According to r2SCAN meta-GGA, the (101) facet of Zr3Fe2Au [P4/mmm, tetragonal] (5.9 Å thick) (remark: doubtful: it includes the strain energy of another functional's geometry) has a specific surface energy of 1.91 J/m2.
According to r2SCAN meta-GGA, Cl substituting for C (site 2 of 5) in SiC [P3m1] (1 in 20) (remark: doubtful) has a net spin magnetic moment per cell of 0.109 Bohr magnetons and a maximum spin magnetic moment on a single atom of 0.002 Bohr magnetons.
At the rVV10 level, the (100) facet of SrPtGe3 [I4mm, tetragonal] (6.7 Å thick) shows an electron work function of 4.06 eV.
At the GAM level, the (001) facet of Ge3Te4 [C2/m, monoclinic] (12.4 Å thick) shows a N(E) within ~0.2 eV of EF of 0.398 states/eV per atom.
At the BEEF-vdW level, a neutral Te self-interstitial (Te_i) in Y6Sb2As3Te [P-1, triclinic] (36-site supercell) shows a N(E) within ~0.4 eV of EF of 0.241 states/eV per atom.
At the DFT-LDA level, Cd substituting for Al (next to 6 Al, 4 Ni and 4 Ru) in RuRhNiAl3 [P4mm] (1 in 12) shows a N(E) within ~0.4 eV of EF of 0.365 states/eV per atom.
According to DFT-LDA, P at the S position (P_S) (4-fold site) in Sc3S4 [P-1, triclinic] (sublattice concentration 1/16) has a N(E) within ~0.4 eV of EF of 0.273 states/eV per atom.
According to HSE06 hybrid DFT, the (110) facet of SrScCuTe3 [Cmcm, orthorhombic] (12.1 Å thick) has an EA of 3.47 eV.
At the HISS level, the (001) surface of TaPt8 [I4/mmm] (5.9 Å film) shows an electron work function of 5.38 eV.
At the HSE06 hybrid DFT level, a neutral Co antisite on the Ru site (Co_Ru) in TaNbRu4Co2 [P4/mmm, tetragonal] (32-site supercell) shows a N(E) within ~0.4 eV of EF of 0.708 states/eV per atom.
According to DFT (PBEsol), SrCaNiZn [R3m] has a C33 of 31.50 GPa, a C44 of 7.68 GPa, a VRH Poisson's ratio of 0.324, a polycrystalline longitudinal sound velocity of 3.347 km/s, an aggregate shear-wave velocity VS of 1.709 km/s and an elastic Debye temperature θD of 188.0 K.
According to r2SCAN meta-GGA, a thin (110)-oriented layer of ScPt2In (≈9 Å thick, In → Ga substitution at the outermost In sites) has a theoretical band gap of 0.00 eV.
At the MACE-MPA-0 (machine-learned potential) level, Ga at the Ge position (Ga_Ge) in rock-salt ThGe (sublattice concentration 1/16) shows a substitution energy of 1.19 eV.
At the HSE06 hybrid DFT level, the (010) facet of Hf2ZrTiN2 [Amm2, orthorhombic] (3.7 Å thick) shows a N(E) within ~0.2 eV of EF of 0.664 states/eV per atom.
At the r²SCAN+SOC level, a neutral N interstitial in VPdNi4 [F-43m] (24-atom cell, from the pure elements) (remark: doubtful: it includes the strain energy of another functional's geometry) shows a formation enthalpy of 0.90 eV.
According to r2SCAN meta-GGA, Ni2Ag2In5Bi [P3m1, trigonal] has a N(E) within ~0.4 eV of EF of 0.410 states/eV per atom.